First-principles data

Ir (Fm3̄m), Br_Ir defect; PBEsol + defect scattering theory; residual resistivity in the dilute limit: 5.24 μΩ cm per at.%
AlH on Al/Ni-terminated NiAl(110); r2SCAN+rVV10//rev-vdW-DF2 (remark: the same calculation in rev-vdW-DF2 missed its lab check); formation energy (against Al(s) and H2(g)): -0.52 eV
aqueous H₂O₂ oxidation, with HCl participating, of the Si–Ge bond in a cluster mimicking SiGe (SiH₂(GeH₃)-GeH₃), 3 more explicit waters, c(etchant) = 1 mol/L, etchant preassembled, oxidation in one step; ωB97M-V/C-PCM//B3LYP-D4 (remark: this method missed its lab check; ωB97M-V's barriers for Ge and SiGe are far above those from measured etch rates); Gibbs energy barrier at 25 °C (largest rise from the reactants or any minimum reached first): 140.0 kJ/mol; log10 of the Eyring rate per bond in s⁻¹ (25 °C, 1 mol/L of preassociated etchant): -11.7
adsorbed BH₃ on amorphous HfO₂ at an OH coverage of 6.7 groups per nm², adsorbed as the whole molecule, 0.84 per square nanometre; r2SCAN+rVV10 (remark: one small patch, and a learned potential made the glass); net Bader charge on the adsorbate: 0.05 e; vacuum level shift on adsorption: 0.20 eV
the aqueous equilibrium [Fe(C2HO4)(H2O)5]²⁺ ⇌ [Fe(C2O4)(H2O)4]⁺ + H2O + H⁺, ligand, in any protonation state: oxalate; r2SCAN-D4/SMD//B3LYP-D4 with 12 explicit outer waters (remark: the same calculation in ωB97M-V/SMD missed its lab check; the method's mean absolute error on like measurements is 2.6 log units); pKa at 25 °C: -4.0
MgCl₂ bulk (R-3m), etch reaction MgCl2(s) + PEt3(g) → MgCl2(PEt3)(g); RPBE//r2SCAN+rVV10 (remark: only r2SCAN+rVV10 has a lab check's verdict); overall reaction energy per atom removed: 0.58 eV
the reaction Mo(NH2)Cl4* → Mo(NH2)Cl3* + Cl* on Mo/N-terminated β-Mo2N(001); r2SCAN+rVV10//rev-vdW-DF2 (remark: the same calculation in rev-vdW-DF2 missed its lab check; may include the slab's own magnetism); activation barrier from the adsorbed reactant: 0.27 eV
gas-phase reaction RhCp(C2H4)2 + H2 → RhH(C2H4)2 + CpH; r2SCAN-D4//PBE0-D3(BJ) (remark: not checked against measurements; the saddle lies below the separated products; oxidative addition wasn't searched); activation enthalpy at 298 K (one step, from separated reactants): 145.4 kJ/mol